| compound | symmetry | system | theory | result |
|---|---|---|---|---|
| monoclinic In3AsSe6 | Cm | - | r2SCAN | ρ 5.33 g/cc; energy relative to competing phases 41 meV/atom; atomization energy per atom 3.04 eV per atom |
| monoclinic La18Mn8AuSb36 | C2 | - | r2SCAN | bulk modulus B_0 59 GPa |
| tetragonal ordered GaSb0.5P0.5 | P-4m2 | - | r2SCAN+rVV10 | net magnetization 0.00 Bohr magnetons per atom |
| orthorhombic Ca4Pd3Cu | Pmm2 | Be_i | r2SCAN | binding energy of a single interstitial Be atom -1.01 eV; lattice volume expansion due to a single beryllium interstitial 7.6 Å3; difference in total cell magnetic moment (with minus without one interstitial Be atom) 0.00 μ_B |
| rhombohedral CoTi15S32 | R3m | - | r2SCAN | calculated band gap 0.00 eV |
| hexagonal CsTbS2 | P63/mmc | - | r2SCAN+rVV10 | formation energy -2.18 eV per atom |
| NaTa3O8 | C2/c | - | r2SCAN | net magnetization 0.00 Bohr magnetons per atom |
| hexagonal BaPd3Cu2 | P6/mmm | - | r2SCAN+rVV10 | ρ 9.05 g/cc; energy relative to competing phases 12 meV/atom; atomization energy per atom 4.34 eV per atom; DOS(E_F) 0.31 per eV per atom |